Compound, Symmetry, Case, Theory, Theoretical minimum vertical band gap [eV], experimental value
orthorhombic TiO₂, "Pnma, no. 62", -, HSE06 hybrid DFT, 4.928, "TiO2 (anatase, I41/amd): smallest direct gap = 3.5 eV"
wurtzite ZnS, P63mc, "(10-10) surface, 9.7 Å film", HSE06 hybrid DFT, 3.651, "bulk ZnS (2H, P63mc): band gap = 3.91 eV (2 K, gap at Gamma)"
monoclinic AlInGa₄As₆ (010) surface, "Cm, no. 8", 12.2 Å film, HSE06@PBE, 1.751, -
orthorhombic Bi₂Se₃, "Pnma, no. 62", -, DFT-LDA, 0.844, "Bi2Se3 (tetradymite, R-3m): band gap = 0.27 eV (298 K)"